orthorhombic Ti₂TaSb (space group Ama2, No. 40); r²SCAN; total magnetic moment per atom: 0.41 Bohr magnetons per atom
orthorhombic La₃TiO₆ (space group Cmc2₁, No. 36); r2SCAN+U; total magnetic moment per atom: 0.10 Bohr magnetons per atom
tetragonal FeRhAl₂ (space group P4/mmm, No. 123); r²SCAN; total magnetic moment per atom: 0.00 Bohr magnetons per atom
tetragonal Hf₂Co (space group I4/mcm, No. 140); r²SCAN; total magnetic moment per atom: 0.00 Bohr magnetons per atom
monoclinic AuNb₈Se₂₀ (space group C2/m, No. 12); r2SCAN+rVV10; total magnetic moment per atom: 0.06 Bohr magnetons per atom
ilmenite-type MgMnO₃; r2SCAN+U; total magnetic moment per atom: 0.60 Bohr magnetons per atom
trigonal AgMn₂Cl₆ (space group P-31m, No. 162); r2SCAN+U; total magnetic moment per atom: 1.00 Bohr magnetons per atom
monoclinic K₂SrNpSe₄ (space group P2/m, No. 10); r2SCAN+rVV10; total magnetic moment per atom: 0.00 Bohr magnetons per atom
La4AsP2 (space group Cmcm); r2SCAN+rVV10; total magnetic moment per atom: 0.00 Bohr magnetons per atom
monoclinic K₂EuO₃ (space group C2/c, No. 15); r²SCAN; total magnetic moment per atom: 0.83 Bohr magnetons per atom
monoclinic Ca₂Mn₂C₃ (space group C2/m, No. 12); r²SCAN; total magnetic moment per atom: 0.00 Bohr magnetons per atom
TiCuAl (space group P-62m); r²SCAN; total magnetic moment per atom: 0.00 Bohr magnetons per atom